Simulation summary

tetragonal W3Re (P42/mmc) by DFT (PBEsol) -> lowest Γ-point phonon frequency excluding acoustic modes (imaginary reported as negative) 87.40 cm⁻¹, phonon-induced electrical resistivity parallel to the basal plane at 300 K 38.63 μΩ cm, phonon-limited electrical resistivity ρc at 300 K 41.13 μΩ cm, EPC constant λ 0.939, electron MFP at 300 K 2.584 nm
rhombohedral AlBNAs (R3m), under 2 GPa by DFT (PBEsol) -> lowest Γ-point phonon frequency excluding acoustic modes (imaginary reported as negative) 150.0 cm⁻¹, κl,avg (300 K) 151.5 W/m-K, κL perpendicular to c at 300 K 177.6 W/m-K, lattice thermal conductivity in the c direction at 300 K 99.32 W/m-K, orientation-averaged phonon thermal conductivity at 300 K for isotopically pure material 152.9 W/m-K